Simulation summary

crystal & space group & case & method & remark & result \\
\hline
wurtzite AlN & P63mc & Si on Al's site next to a vacancy of Al, net spin 2 μB at charge 0 and 1 μB at charge -1 & HSE06 + one-dimensional multiphonon theory & the carrier moves to other atoms on the way, and a lower barrier may exist; the carrier changes its orbital on the way; from an extrapolated curve; other routes probably dominate; such values missed their lab check badly, and real capture can be far faster & direct multiphonon hole capture cross-section at 300 K, charge state -1 3.2e-20 cm²; direct multiphonon hole capture cross-section at 150 K, charge state -1 4.1e-20 cm²; direct multiphonon hole capture cross-section at 450 K, charge state -1 4.7e-20 cm²; hole capture coefficient C$_p$ at 300 K by direct multiphonon capture, initial charge state -1 2.9e-13 cm³/s; activation energy of the hole capture cross section near 300 K for charge state -1 0.01 eV \\
alpha-cristobalite SiO$_2$ (101) surface carrying 4.9 × 10¹⁴ single silanols/cm² & - & band of the Si-O stretch of OH bonded to Si (mixed with the motion of the slab's own bonds; the higher in wavenumber of 2 such; 2 modes per cell) at the reacting site before the step O-HfCl3* + glycol → O-HfCl2(OCH2CH2OH)* + HCl (earlier: HfCl4 binds at O-H and loses Cl as HCl), 1.6 nm² cell & r2SCAN+rVV10 & not checked against measurements & integrated IR absorption intensity per cell, polarised along the surface normal 22 km/mol \\
bixbyite In$_2$O$_3$ & - & Ga$_\text{In}$-F$_\text{i}$ complex, charge 0, spin 1/2, on the In site with 6 O at a mean 2.18 Å, about C1 symmetry & DD-PBE0 on HSE06 geometries & - & total spin-up minus spin-down population of the F atoms 0.05 electrons; total spin-up minus spin-down population of the Ga atoms -0.01 electrons; total spin-up minus spin-down population of the In atoms -0.01 electrons; total spin-up minus spin-down population of the O atoms 0.97 electrons \\
GaAs(110), with one OH on each top Ga and one H on each top As & - & band of the antisymmetric C-H stretch of CH3 bonded to Si (6 modes per cell) at the reacting site after the step O-H* + SiMe3(NMe2) → O-SiMe3* + HNMe2, 1.4 nm² cell & PBEsol & not checked against measurements; the product may have lower forms; rough, from few k-points & IR band intensity per simulation cell (sum over both field directions parallel to the surface) 33 km/mol \\
baddeleyite-type HfO$_2$ & - & W$_\text{Hf}$-Vac$_\text{O}$ complex, on the O site with 4 Hf neighbours at a mean 2.20 Å, net spin 2 μB at charge 0 and 3 μB at charge -1, in a metastable form at charge -1 & HSE06 & the host also self-traps holes; such energies were too low in their lab check & E$_{em}$^vert (h⁺ capture, initial q = -1) 4.41 eV \\
(110)-oriented aluminum with 6.7 × 10¹⁴ fluorine atoms/cm² added to its bare surface & - & recoil ejection of AlF from the surface, kick along the outward normal to the group AlF as a whole with ligands that it shared with its neighbours, which has 7 Al-Al and 1 F-Al bonds to the surface and whose Al lies 3.85 Å below the highest atom, 0.90 nm² cell at 0 K, one trajectory after a recoil of 4.446 eV & r2SCAN molecular dynamics & - & F$_{restoring}$ on AlF at t = 226.79 fs 0.09 eV/Å; F$_{restoring}$ on AlF at t = 295.44 fs 0.03 eV/Å; F$_{restoring}$ on AlF at t = 383.71 fs 0.04 eV/Å; F$_{restoring}$ on AlF at t = 485.05 fs -0.03 eV/Å; F$_{restoring}$ on AlF at t = 576.58 fs -0.07 eV/Å \\
a-InGaZnO$_4$ & - & Ga atom (neighbours O at 1.86, 1.90, 1.92, 1.97 and 2.19 Å; nearest metal Ga at 2.75 Å; 4.51 Å from the defect) at an O vacancy holding one H (charge 0; as H on metal; the missing O was bonded to 2 Ga and 1 Zn; nearest metals Ga at 1.7 Å, Ga at 1.8 Å, Zn at 2.0 Å, Zn at 3.8 Å and In at 3.8 Å) & HSE06 on r2SCAN geometries & not checked against measurements; a learned potential made the glass; it may ionize in a larger cell; this method's Ga and In couplings were 30 to 70% too small in two measured radicals; the isotropic part lacks core polarization; this form is never the stable one in HSE06 & Ga-69 isotropic HFCC 38.2 MHz; ⁶⁹Ga hyperfine tensor eigenvalue closest to zero 36.6 MHz; intermediate-magnitude principal value of the ⁶⁹Ga hyperfine tensor 36.8 MHz; principal ⁶⁹Ga hyperfine coupling constant of largest magnitude 41.4 MHz \\
H interstitial in amorphous In-Ge-O (In:Ge = 5:1) & - & 155-atom sample no. 6, Fermi level at the conduction band minimum, against ½H2 & HSE06 & a learned potential made the glass; the activation energy is too high, to judge by measurements on In-Ga-Zn oxides & formation plus migration energy for long-range diffusion, from the lowest-energy site, charge state +1 -0.21 eV \\
(0001) face of beta-Si$_3$N$_4$ bearing 6.0 OH and 6.0 NH species per square nanometre & - & C atom (in C11H24HfN3; bonded to 3 H and N; one of 6 alike) of reacted HfCp(NMe2)3 (turned into C11H24HfN3 (with H from the slab, on O)), coverage 0.67 per nm² & r2SCAN ΔSCF on r2SCAN+rVV10 geometries & its lab check passed, but had no case like this; the surface is metastable, as it has a lower form; other products may be lower & BE(C 1s) relative to E$_{vac}$ of the surface prior to adsorption (single-line experimental calibration) 290.72 eV \\
reaction MoBr4(g) + 3 SiH4(g) → MoSi2(s) + SiBr4(g) + 6 H2(g) & - & - & ωB97M(2) with measured sublimation enthalpies and rev-vdW-DF2's formation energy of the solid & the same calculation in ωB97M-V missed its lab check & enthalpy change of the reaction at 298 K -4.64 eV \\
amorphous oxide of In and Zn in the atomic ratio 1:5 & - & Zn atom (bonded to 4 O; 2.99 Å from the defect) at interstitial H (charge -1; as a hydroxyl; nearest metals Zn at 2.4 Å, Zn at 2.5 Å, Zn at 2.7 Å, Zn at 2.8 Å and Zn at 2.8 Å) & HSE06 on r2SCAN geometries & such values missed their lab check; a learned potential made the glass; it may ionize in a larger cell; metals trap two of the electrons, and in HSE06 such forms are almost never as stable as charge +1; the sign means little, as η is near 1 & C_Q(⁶⁷Zn) 16.8 MHz \\
amorphous oxide of Ga and Zn in the atomic ratio 1:1 & - & O atom (neighbours Ga at 1.81 Å (which has 4 O), Zn at 1.90 Å (4 O), Zn at 1.99 Å (4 O)), defect-free, quenched sample 6 & LAK ΔSCF on r2SCAN geometries & not checked against measurements; a learned potential made the glass & ΔBE(O 1s) relative to the O mean in the defect-free film -0.12 eV \\
IrO3 adsorbed on Ir(100) & - & - & rev-vdW-DF2 & some starts fell apart, so it may be short-lived & adsorption-induced change in zero-point energy 0.04 eV; net Bader charge of the adsorbate -1.17 e; work function change upon adsorption at one adsorbate per 1.19 nm² 0.17 eV; highest harmonic vibrational frequency of the adsorbate 621 cm⁻¹ \\
cubic RuSi & #221 & in compression along [110], other stresses relaxed & PBEsol & - & true compressive stress at 0.8% compression 2.02 GPa; true compressive stress at 2% compression 5.56 GPa; true compressive stress at 4% compression 12.8 GPa; true compressive stress at 6% compression 20.8 GPa; true compressive stress at 8% compression 29.4 GPa \\
amorphous oxide of In and Ga in the atomic ratio 3:1 & - & O atom (bonded to 3 In; 3.68 Å from the defect) at interstitial H (charge +1; as a hydroxyl; nearest metals Ga at 2.4 Å, In at 2.6 Å, In at 2.7 Å, In at 2.9 Å and In at 3.1 Å) & HSE06 on r2SCAN geometries & such values missed their lab check; a learned potential made the glass; the sign means little, as η is near 1 & oxygen-17 quadrupolar coupling C_Q 1.88 MHz \\
HCOOH* → COOH* + H* on acac-precovered Ru(0001) (2.5 acac/nm²) & - & 1.59 nm² cell, acac: acetylacetonate & RPBE//rev-vdW-DF2 & not checked against measurements & reaction energy at infinite separation of the adsorbed species -1.52 eV \\